Computed values

crystal  symmetry  system  method  result
NbCuZn2  P4/mmm, No. 123  -  r2SCAN  e-ph resistivity at 300 K (I ∥ ab) 7.706 μΩ cm; e-ph resistivity at 300 K (I ∥ c) 15.14 μΩ cm; electron-phonon interaction constant lambda 0.297; electron mean free path at 300 K 12.03 nm
silicon phosphide  P-3m1, No. 164  (0001) plane strained biaxially by +0.5%  r²SCAN+D3(BJ)  lattice strain perpendicular to the (0001) planes -0.446 %